When a Ca_{Al}-Hf_{Al} pair in corundum (Al2O3) (charge 0, atom: Ca with 6 O at 2.06 to 2.36 Å, part of the defect) is calculated with HSE06 ΔSCF on r2SCAN geometries (remark: such values missed their lab check, which had only other elements), the Ca 2p binding energy minus that of calcium substituting for aluminum in charge state -1 is 0.62 eV.